Simulation summary

HSE06 gives a lithium atom occupying an aluminum lattice site paired with a titanium atom occupying an aluminum lattice site in AlN a binding energy (positive if they attract) (Fermi level at the valence band's top) of -0.10 eV, a binding energy (positive if they attract) (Fermi level at mid-gap) of 1.36 eV, a binding energy (positive if they attract) (Fermi level at the conduction band's bottom) of -0.31 eV and a binding energy (positive if they attract) (between neutral defects) of 3.34 eV.

r2SCAN gives an aluminum atom occupying a lanthanum lattice site paired with a hafnium atom occupying a lanthanum lattice site in hexagonal La2O3 (remark: the host may rearrange around Al_La–Hf_La(+2)) a binding energy (positive if they attract) (Al_La(+1) + Hf_La(+1) → Al_La–Hf_La(+2)) of 0.11 eV.

r2SCAN gives an indium atom occupying a zinc lattice site paired with the hydrogen interstitial in ZnO a binding energy (positive if they attract) (In_Zn(+1) + H_i(+1) → In_Zn–H_i(+2)) of -0.52 eV.

PBE0 predicts that Al on B's site next to N on B's site in h-BN (P63/mmc) has a binding energy (positive if they attract) (Al_B(0) + N_B(+1) → Al_B–N_B(+1)) of 0.53 eV and a binding energy (positive if they attract) (Al_B(0) + N_B(0) → Al_B–N_B(0)) of 0.25 eV.

PBE0 gives a vacancy of La next to a vacancy of O in rhombohedral LaAlO3 (R-3c) a binding energy (positive if they attract) (v_La(0) + v_O(+2) → v_La–v_O(+2)) of 0.39 eV, a binding energy (positive if they attract) (v_La(-1) + v_O(+2) → v_La–v_O(+1)) of 0.77 eV, a binding energy (positive if they attract) (v_La(-2) + v_O(+2) → v_La–v_O(0)) of 0.99 eV, a binding energy (positive if they attract) (v_La(-3) + v_O(+2) → v_La–v_O(-1)) of 1.26 eV, a binding energy (positive if they attract) (v_La(-3) + v_O(+1) → v_La–v_O(-2)) of 0.55 eV and a binding energy (positive if they attract) (v_La(-3) + v_O(0) → v_La–v_O(-3)) of -0.08 eV.

HSE06 gives B on Ga's site next to F on N's site in wurtzite GaN (P63mc) a binding energy (positive if they attract) (B_Ga(0) + F_N(+2) → B_Ga–F_N(+2)) of 1.20 eV and a binding energy (positive if they attract) (B_Ga(0) + F_N(0) → B_Ga–F_N(0)) of 1.17 eV.

r2SCAN gives a carbon atom occupying an oxygen lattice site paired with a carbon atom occupying an oxygen lattice site in β-Ga2O3 (remark: the host may rearrange around C_O(+2)) a binding energy (positive if they attract) (C_O(0) + C_O(+2) → C_O–C_O(+2)) of 3.61 eV.

PBE0 gives C on Si's site next to Ga on Si's site in alpha-quartz SiO2 (P3221) a binding energy (positive if they attract) (C_Si(0) + Ga_Si(0) → C_Si–Ga_Si(0)) of 1.24 eV and a binding energy (positive if they attract) (C_Si(0) + Ga_Si(-1) → C_Si–Ga_Si(-1)) of 0.51 eV.

r2SCAN gives a boron atom occupying a carbon lattice site paired with the hydrogen interstitial in 3C-SiC a binding energy (positive if they attract) (B_C(0) + H_i(+1) → B_C–H_i(+1)) of 1.18 eV and a binding energy (positive if they attract) (B_C(-1) + H_i(+1) → B_C–H_i(0)) of 1.71 eV.

HSE06 predicts that a carbon atom occupying a phosphorus lattice site paired with the hydrogen interstitial in InP has a binding energy (positive if they attract) (C_P(-1) + H_i(+1) → C_P–H_i(0)) of 1.37 eV.

HSE06 gives a phosphorus atom occupying a silicon lattice site paired with the silicon vacancy in zincblende SiGe (No. 216) (ordered alloy structure) (remark: P_Si–v_Si(-1) can rearrange into a lower defect; P_Si–v_Si can rearrange into a lower defect; P_Si(+1) can rearrange into a lower defect) a binding energy (positive if they attract) (Fermi level at mid-gap) of 0.47 eV.

r2SCAN predicts that an oxygen-on-nitrogen antisite paired with the hydrogen interstitial in sinoite (Si2N2O) has a binding energy (positive if they attract) (O_N(+1) + H_i(-1) → O_N–H_i(0)) of 2.74 eV.

PBE0 gives the beryllium vacancy paired with the beryllium vacancy in alpha-BeO (remark: v_Be–v_Be(+1) can rearrange into a lower defect; the host may rearrange around v_Be–v_Be(+1); v_Be–v_Be can rearrange into a lower defect) a binding energy (positive if they attract) (v_Be(0) + v_Be(+1) → v_Be–v_Be(+1)) of 0.77 eV.

HSE06 gives a carbon atom occupying an oxygen lattice site paired with an indium atom occupying a hafnium lattice site in monoclinic HfO2 (remark: the host may rearrange around C_O–In_Hf(+2)) a binding energy (positive if they attract) (C_O(+3) + In_Hf(-1) → C_O–In_Hf(+2)) of 1.22 eV.

PBE0 predicts that a nitrogen atom occupying an oxygen lattice site paired with the zinc vacancy in ZnGaInO4 (No. 10) (ordered alloy structure) (remark: N_O–v_Zn(+2) can rearrange into a lower defect; the host may rearrange around N_O–v_Zn(+2); N_O–v_Zn can rearrange into a lower defect; N_O(+4) may not be converged) has a binding energy (positive if they attract) (N_O(+4) + v_Zn(-2) → N_O–v_Zn(+2)) of 4.59 eV.

r2SCAN gives a titanium atom occupying a zirconium lattice site paired with interstitial oxygen in monoclinic ZrO2 (No. 14) a binding energy (positive if they attract) (Ti_Zr(0) + O_i(+2) → Ti_Zr–O_i(+2)) of 0.40 eV, a binding energy (positive if they attract) (Ti_Zr(0) + O_i(+1) → Ti_Zr–O_i(+1)) of 0.35 eV, a binding energy (positive if they attract) (Ti_Zr(0) + O_i(0) → Ti_Zr–O_i(0)) of 0.03 eV and a binding energy (positive if they attract) (Ti_Zr(0) + O_i(-2) → Ti_Zr–O_i(-2)) of 0.26 eV.

HSE06 gives bismuth on a lattice site paired with the carbon interstitial in Si a binding energy (positive if they attract) (Fermi level at the valence band's top) of 0.11 eV and a binding energy (positive if they attract) (Fermi level at mid-gap) of 0.44 eV.

HSE06 predicts that a vacancy of Mg next to a vacancy of Mg in MgO (Fm-3m) (remark: v_Mg–v_Mg(-4) may not be converged) has a binding energy (positive if they attract) (Fermi level at mid-gap) of -1.79 eV and a binding energy (positive if they attract) (Fermi level at the conduction band's bottom) of -1.79 eV.

HSE06 predicts that a silver atom occupying a zinc lattice site paired with the zinc vacancy in zincblende ZnS (No. 216) (remark: Ag_Zn–v_Zn(+1) can rearrange into a lower defect; the host may rearrange around Ag_Zn–v_Zn(+1); Ag_Zn–v_Zn can rearrange into a lower defect; the host may rearrange around v_Zn(+1)) has a binding energy (positive if they attract) (Fermi level at the valence band's top) of 0.50 eV.

r2SCAN gives a nitrogen atom occupying an oxygen lattice site paired with the oxygen vacancy in bixbyite Y2O3 (remark: N_O–v_O(+6) has rearranged away from the named sites; N_O–v_O(+6) may not be converged) a binding energy (positive if they attract) (N_O(+4) + v_O(+2) → N_O–v_O(+6)) of -2.21 eV.

r2SCAN gives boron on a lattice site paired with boron on a lattice site in cubic diamond (C) a binding energy (positive if they attract) (B_C(-1) + B_C(-1) → B_C–B_C(-2)) of -2.27 eV.

HSE06 predicts that a chlorine atom occupying an oxygen lattice site paired with the oxygen vacancy in alpha-Al2O3 (No. 167) (remark: the host may rearrange around Cl_O–v_O(-1); the host may rearrange around Cl_O(-1)) has a binding energy (positive if they attract) (Cl_O(-1) + v_O(0) → Cl_O–v_O(-1)) of 2.16 eV.

HSE06 gives an antimony atom occupying a tin lattice site paired with an antimony atom occupying a tin lattice site in rutile SnO2 (No. 136) a binding energy (positive if they attract) (Fermi level at the valence band's top) of -0.37 eV, a binding energy (positive if they attract) (Fermi level at mid-gap) of -0.37 eV, a binding energy (positive if they attract) (Fermi level at the conduction band's bottom) of -0.37 eV and a binding energy (positive if they attract) (between neutral defects) of -0.37 eV.

HSE06 predicts that a phosphorus atom occupying a silicon lattice site paired with a phosphorus atom occupying a silicon lattice site in beta-Si3N4 has a binding energy (positive if they attract) (Fermi level at the valence band's top) of -0.70 eV, a binding energy (positive if they attract) (Fermi level at mid-gap) of -0.70 eV and a binding energy (positive if they attract) (between neutral defects) of 2.98 eV.